| crystal | space group | case | theory | remark | result |
|---|---|---|---|---|---|
| CuCo4Zr5 | No. 123 | - | SG4 | without LO-TO splitting | highest zone-center phonon frequency 235 cm⁻¹ |
| elemental silicon-III | - | -1% equibiaxial strain in (111) | HSEsol | - | energy relative to the unstrained cell 2.569 meV/atom; mean in-plane stress, positive in tension -2.301 GPa |